| formula | space group | case | method | remark | substitution energy [eV] |
|---|---|---|---|---|---|
| YCuAl | P31m | In-for-Al substitution, 1 in 9 | MACE-MPA-0 (machine-learned potential) | - | 0.16 |
| sulphotsumoite (Bi3Te2S) | - | Br-for-S substitution, 1 in 6 | DFT-HSE06 | doubtful: it includes the strain energy of another functional's geometry | -0.25 |
| Ca2IrInN | P4/mmm | O-for-N substitution, 1 in 6 | DFT-HSE06 | - | -1.96 |
| In3Te4 | R-3m | B-for-Te substitution (3-fold site), 1 in 16 | HSE06+D3(BJ) | - | 3.79 |
| NiAs-type AlAs | P63/mmc | B substituting for Al, 1 in 18 | DFT (LDA) | doubtful: it includes the strain energy of another functional's geometry | 2.75 |
| Mg2SiO4 | P-3m1 | Se-for-Si substitution, 1 in 6 | LAK | doubtful: it includes the strain energy of another functional's geometry | 8.62 |
| alpha-As2Te3 | C2/m | Re substituting for Te (site 1 of 3), 1 in 18 | r²SCAN+rVV10 | doubtful | 2.74 |
| ZrSnS2Te2 | P3m1 | Bi-for-Sn substitution (next to 6 S), 1 in 8 | HSE06+D3(BJ) | - | 0.54 |
| CaRhP | P213 | S-for-P substitution, 1 in 8 | r²SCAN+SOC | doubtful: it includes the strain energy of another functional's geometry | -0.13 |
| Ba3AlSb2O9 | P-3m1 | N substituting for O (next to 2 Sb), 1 in 18 | DFT-r2SCAN | - | 3.37 |
| YTi2Co2 | I4/mmm | Cu-for-Co substitution, 1 in 10 | DFT (LDA) | doubtful: it includes the strain energy of another functional's geometry | 0.81 |
| HfZr3C2N2 | Pmm2 | Ti substituting for Zr (site 3 of 3), 1 in 12 | MACE-MPA-0 (machine-learned potential) | - | 0.30 |
| GeSb2Te4 | R3m | Ti-for-Ge substitution, 1 in 7 | DFT-r2SCAN | doubtful: it includes the strain energy of another functional's geometry | -0.95 |
| Y2Pt4NiGa3 | C222 | Si substituting for Ga (8-fold site), 1 in 9 | r²SCAN+SOC | doubtful: it includes the strain energy of another functional's geometry | -0.16 |
| TiNbMoAl | P4mm | Hg-for-Al substitution, 1 in 8 | DFT-r2SCAN | - | 1.13 |
| CuAuSn | I4/mmm | Pd substituting for Cu, 1 in 10 | DFT-HSE06 | - | -0.85 |
| Zr5Te4 | I4/m | In substituting for Zr (12-fold site), 1 in 15 | DFT-PBEsol | - | 0.75 |
| ordered Mg0.5Hg0.5SnP2 | I-4 | Se-for-P substitution, 1 in 16 | DFT-r2SCAN | - | 0.09 |
| wurtzite InAs | - | Si-for-In substitution, 1 in 18 | DFT (LDA) | doubtful: it includes the strain energy of another functional's geometry | 0.95 |
| PdNb2S4Se2 | C2/m | Al-for-Pd substitution, 1 in 5 | DFT-r2SCAN | doubtful: it includes the strain energy of another functional's geometry | -0.59 |
| Mg2PdAu4Zn | P4/mmm | Hg-for-Au substitution, 1 in 16 | r²SCAN+rVV10+SOC | doubtful: it includes the strain energy of another functional's geometry | 0.42 |
| ScAl2CNO | R-3m | Cl-for-O substitution, 1 in 8 | r²SCAN+D3(BJ)-ATM | - | 5.26 |
| Pt5In | P-62m | Zn-for-Pt substitution (next to 2 In and 10 Pt), 1 in 30 | SevenNet-0 (machine-learned potential) | - | -0.84 |
| Mg3BN3 | P63/mmc | Sb substituting for B, 1 in 6 | DFT-HSE06 | doubtful: it includes the strain energy of another functional's geometry | 5.14 |